r²SCAN + SOC run on ZnIn2TeSe3 (P1) finished: valence spin splitting = 0.00 meV, valence spin splitting coefficient α = 0.24 eV Å, conduction spin splitting = 0.00 meV, conduction spin splitting coefficient α = 0.32 eV Å
r2SCAN run on Ac2InSbO7 (Imma) finished: field gradient Vzz (In) = -9.91 ×10²¹ V/m², field gradient's asymmetry (In) = 0.42, quadrupole coupling size (In) = 185 MHz, highest NQR line (In) = 30.4 MHz, field gradient Vzz (Sb) = 13.0 ×10²¹ V/m², field gradient's asymmetry (Sb) = 0.20
r2SCAN run on Ir3Ge7-type trimolybdenum heptaantimonide finished: absorption of a small sphere in water (400 to 700 nm) = 6.1 μm²/μm³, absorption of a small sphere in water (700 to 1350 nm) = 2.5 μm²/μm³
HSE06 run on CdCoBr4 (C2221) finished: theoretical band gap = 3.9 eV
r²SCAN+rVV10 run on Ba4In2Te2Se5 (P4/mbm) finished: electron mass (in the ab plane) = 4.9 m_e, electron mass (along c) = 1.1 m_e
r2SCAN run on Sc4Ag2InGa (R-3m) finished: energy of formation = -0.5 eV per atom
HSE06 run on silinaite (NaLiSi2O5·2H2O) finished: theoretical least direct gap = 6.89 eV, theoretical band gap with spin-orbit coupling = 6.89 eV
r²SCAN+rVV10 run on K4Sn3Se8 (Ccce) finished: energy above hull = 0.0 meV/atom, cohesive energy = 3.32 eV/atom, density = 4.10 g/cm³, formation energy with spin-orbit coupling = -0.939 eV/atom [measured: K4Sn3Se8 (orthorhombic): density = 4.06 g/cm³ (directly measured density)]
r2SCAN run on Zr2Ir2Sn (P4/mbm) finished: energy of formation = -0.8 eV per atom
r²SCAN+rVV10 run on LaPTe (Pnma) finished: electron density of states mass = 1.6 m_e, effective density of conduction states at 300 K = 5.3e+19 per cm³, distance to the next conduction band = 0.00 eV, hole mass = 1.6 m_e, hole density of states mass = 5.9 m_e, effective density of valence states at 300 K = 3.6e+20 per cm³
r²SCAN+U run on Sr2Cr2O7 (C2/m) finished: shear modulus = 20.2 GPa, Young's modulus = 55.0 GPa, Poisson ratio = 0.36, density = 3.64 g/cm³, hydrostatic bulk modulus = 63.3 GPa, universal anisotropy index = 7.6
HSE06 run on C4H8Cl2CoO2 (C2/c) finished: theoretical least direct gap = 4.55 eV
r2SCAN run on TiNb14Sn (P4/mmm) finished: states at the Fermi level per eV per atom of its element (Ti 3d) = 1.35, states at the Fermi level per eV per atom of its element (Nb 4d) = 1.06, states at the Fermi level per eV per atom of its element (Sn 5s) = 0.066, states at the Fermi level per eV per atom of its element (Sn 5p) = 0.26
r2SCAN run on BaRh2In2 (Fddd) finished: electrons per atom (filled shells, Ba 5p) = 5.9, band centre from the Fermi level (filled shells, Ba 5p) = -13.67 eV, electrons per atom (filled shells, Rh 4d) = 8.6, band centre from the Fermi level (filled shells, Rh 4d) = -1.96 eV, electrons per atom (filled shells, In 5s) = 1.3, band centre from the Fermi level (filled shells, In 5s) = -5.78 eV
r2SCAN run on HfVB2 (Amm2) finished: states at the Fermi level = 0.36 per eV per atom
r2SCAN run on LaRhSb (Pnma) finished: field gradient Vzz (Sb) = 6.42 ×10²¹ V/m², field gradient's asymmetry (Sb) = 0.16, quadrupole coupling size (Sb) = 84.3 MHz, highest NQR line (Sb) = 25.2 MHz